At the r2SCAN+U+rVV10 level, CrIrBr6 (space group C2, no. 5) shows an in-plane hole effective mass of 2.7 m_0, a DOS effective mass m*_DOS (holes) of 1.9 m_0, an effective density of states for holes at T = 300 K of 6.4e+19 per cm³, a VB1–VB2 splitting in the spin channel of the VBM of 0.25 eV and an absolute energy difference between the majority- and minority-spin VBMs of 0.03 eV.
According to r2SCAN+rVV10, Ba2PF (space group P3m1) has an incompressibility of 30 GPa.
At the DFT (r2SCAN) level, Sc6CuIn2 (space group P-62m) shows a site-projected magnetic moment of In of -0.06 μB.
At the r2SCAN+rVV10 level, C24H36N2O4S2 (space group P-1, no. 2) shows an abs(CQ) for S of 5.89 MHz and a max. NQR freq. (S) of 2.95 MHz.
According to DFT (r2SCAN), Pd6Sb2P (space group P-62m) has an ωp of 4.51 eV, a square root of the mean-square Fermi velocity of 4.95 ×10⁵ m/s, a ρ0 × λ of 13.2 ×10⁻¹⁶ Ω m², a minimum unscreened plasma frequency of 4.50 eV, a maximum plasma frequency of 4.51 eV and a resistivity–mean free path product along the best axis of 13.2 ×10⁻¹⁶ Ω m².
At the r2SCAN+rVV10 level, PbIBr (space group Pnma, no. 62) shows an incompressibility of 19 GPa.
At the DFT (r2SCAN) level, NiZn2Ga (space group P63/mmc) shows an ωp of 6.26 eV, a square root of the mean-square Fermi velocity of 9.32 ×10⁵ m/s, a ρ0 × λ of 12.1 ×10⁻¹⁶ Ω m², a minimum unscreened plasma frequency of 4.64 eV, a maximum plasma frequency of 6.93 eV and a resistivity–mean free path product along the best axis of 10.3 ×10⁻¹⁶ Ω m².
At the hybrid DFT (HSE06) level, Ba3Ag2As4 (space group C2/m, no. 12) shows a calculated band gap of 0.00 eV.
According to r2SCAN with spin–orbit coupling, CuCdCr4Se8 (space group F-43m, no. 216) has a copper orbital moment m_orb for S ∥ a of 0.008 μB and a chromium orbital moment m_orb for S ∥ a of -0.009 μB.
According to DFT (r2SCAN), Cs3Sb2(NO3)3F6 (space group C2/c, no. 15) has a me* at 2° from c of 2.2 m_0, a me*[010] of 6.6 m_0 and a mn* at 2° to the bc-plane normal of 30 m_0.
According to DFT (r2SCAN), La3Y4Ag (space group P4/mmm, no. 123) has an elastic modulus c11 of 75.6 GPa, an elastic modulus c12 of 9.9 GPa, an elastic modulus c13 of 28.1 GPa, an elastic modulus c33 of 58.5 GPa, an elastic modulus c44 of 34.2 GPa and an elastic modulus c66 of 23.3 GPa.
According to r2SCAN with spin–orbit coupling, BaBiMgF7 (space group P21/c, no. 14) has a r²SCAN bandgap including SOC of 4.97 eV.
According to DFT (r2SCAN), BiGaAl2O6 (space group C2/c, no. 15) has a pressure derivative of the band gap of 14.3 meV/GPa, a calculated V(dE_g/dV) of -1.82 eV and a bulk modulus (K) of 127 GPa.
At the DFT (r2SCAN) level, ScRu2SiC (space group Cmcm, no. 63) shows a mean Bader atomic volume of scandium of 10.8 Å3, a mean Bader atomic volume of ruthenium of 17.4 Å3, a mean Bader atomic volume of silicon of 12.5 Å3 and a mean Bader atomic volume of carbon of 12.6 Å3.
At the DFT (r2SCAN) level, Ca2Cu15Al2 (space group R-3m) shows an interband imaginary permittivity ε″ at 0.5 eV of 159, an interband imaginary permittivity ε″ at 0.75 eV of 65, an interband imaginary permittivity ε″ at 1 eV of 35, an interband imaginary permittivity ε″ at 1.25 eV of 21, an interband imaginary permittivity ε″ at 1.5 eV of 12 and an interband imaginary permittivity ε″ at 2 eV of 10.
According to DFT (r2SCAN), Hf2MoB6 (space group P6/mmm, no. 191) has an unscreened free-carrier plasma energy ħω_p of 5.95 eV, a smallest principal value of unscreened ħω_p of 5.77 eV, an energy of the lowest-lying plasmon of 22.30 eV, a quasi-static Q_LSPR (−ε1/ε2) at 633 nm of 0.17, a solar absorptance of an opaque sample of 39 % and a light transmittance τv of a 10 nm layer of 32 %.
At the DFT (r2SCAN) level, Co8NiSi4B2 (space group I-42m, no. 121) shows a maximum ρλ over the transport axes of 35.4 ×10⁻¹⁶ Ω m² and a transport spin polarization Pt of 61 %.
At the r2SCAN+rVV10 level, C9H7BrN2O (space group P21/c, no. 14) shows a volume per atom of 10.8 Å3/atom.
At the DFT (r2SCAN) level, Sr2BiCuO6 (space group C2/m, no. 12) shows an energy offset between the first and second valence bands of 0.56 eV.
At the DFT (r2SCAN) level, CaAu3Sb2 (space group Immm, no. 71) shows a real relative permittivity (n² − k²) at 633 nm of -7.3 and an imaginary part of the relative permittivity at 633 nm of 28.
At the DFT (r2SCAN) level, K2AsBr5 (space group I4mm, no. 107) shows a r²SCAN energy gap without spin-orbit interaction of 2.79 eV.
At the r2SCAN+rVV10 level, K2LaHoS4 (space group P2/m, no. 10) (remark: 4f levels left out) shows a hull distance of 14 meV atom⁻¹ and a crystal density of 3.94 g cm⁻³.
According to DFT (r2SCAN), Sm3Co2Ge3 (space group Cmcm, no. 63) has a Sm 5d partial density of states at the Fermi level per eV per Sm atom of 0.31, a Co 3d partial density of states at the Fermi level per eV per Co atom of 0.54, a Ge 4s partial density of states at the Fermi level per eV per Ge atom of 0.011 and a Ge 4p partial density of states at the Fermi level per eV per Ge atom of 0.16.
At the r2SCAN+rVV10 level, MnSnS3 (space group Pnma) shows a DOS at the Fermi level of 0.19 per eV per atom.
At the DFT (r2SCAN) level, LiPd2Au5 (space group I4/mmm) shows a real relative permittivity (n² − k²) at 633 nm of -10 and an imaginary part of the relative permittivity at 633 nm of 15.
According to DFT (r2SCAN), Ag3Mn3TiS8 (space group R-3m, no. 166) has a logarithmic derivative of the magnetic moment with respect to volume of 0.29 and a bulk modulus (K) of 70.6 GPa.
According to DFT (r2SCAN), Ca5Cu3 (space group I4/mcm) has a modulus of elasticity in shear of 14.6 GPa, an elastic modulus of 38.2 GPa, a Poisson's ratio (μ) of 0.31, a crystal density of 3.01 g cm⁻³, a bulk modulus (K) of 32.8 GPa and a universal elastic anisotropy index of 0.14.
According to DFT (r2SCAN), CeCrOS2 (space group C2/m) has a maximum ρλ over the transport axes of 192 ×10⁻¹⁶ Ω m² and a transport spin polarization Pt of 100 %.
At the DFT (r2SCAN) level, SrBiNbO6 (space group P-31c) shows a hull distance of 87 meV atom⁻¹, a cohesive energy (E_coh) of 5.31 eV/atom, a crystal density of 5.86 g cm⁻³ and a formation enthalpy with spin-orbit coupling of -2.192 eV/atom.
According to DFT (r2SCAN), Yb (space group Im-3m) has a reflectance (λ = 450 nm) of 65 %, a reflectance (λ = 550 nm) of 62 %, a reflectance (λ = 633 nm) of 60 % and a reflectance (λ = 650 nm) of 59 %.
According to DFT (r2SCAN), BaCuAs2O7 (space group P21/c, no. 14) has an elastic modulus c44 of 39.3 GPa, an elastic modulus c55 of 36.7 GPa, an elastic modulus c66 of 35.4 GPa, an elastic modulus c15 of -14.4 GPa, an elastic modulus c25 of -5.1 GPa and an elastic modulus c35 of -2.7 GPa.
At the hybrid DFT (HSE06) level, K3NpTi2Te6 (space group C2/m, no. 12) shows a calculated band gap of 0.86 eV.